DFT results

HSE06 on r2SCAN geometries predicts that ordered Si-for-Al substitution (1 per 8 Al sites) in AlN (aluminum nitride) (P6₃mc) (wurtzite, charge-neutral Al₇SiN₈ supercell, space group P3m1, (101̄0)[1̄21̄0] shear, other stress components relaxed) (remark: on a coarse k-mesh that may miss the band edges) has a band gap (from the highest filled to the lowest empty level, so zero if the guest adds carriers, at r2SCAN's highest stress) of 0.00 eV.
HSE06 on r2SCAN geometries gives ordered Pb-for-Ge substitution (1 per 16 Ge sites) in Ge (germanium) (Fd3̄m) (F4̄3m Ge₁₅Pb cell, zero net charge, [111] tensile loading, transverse and shear stresses relaxed) (remark: on a coarse k-mesh that may miss the band edges) a band gap (from the highest filled to the lowest empty level, so zero if the guest adds carriers, at r2SCAN's highest stress) of 0.00 eV.
DFT-r2SCAN predicts that an ordered alloy with Ga on 1 of 16 Si sites in Si (Fd-3m) (neutral Si15Ga cell of symmetry F-43m, in shear on (111) along [11-2], other stresses relaxed) (remark: on a coarse k-mesh that may miss the band edges) has a band gap (from the highest filled to the lowest empty level, so zero if the guest adds carriers, at r2SCAN's highest stress) of 0.00 eV.
HSE06 on r2SCAN geometries predicts that GaN (P63mc) (wurtzite structure, in shear on (11-20) along [0001], other stresses relaxed) (remark: past the first instability in r2SCAN; on a coarse k-mesh that may miss the band edges) has a band gap (at r2SCAN's highest stress) of 1.29 eV.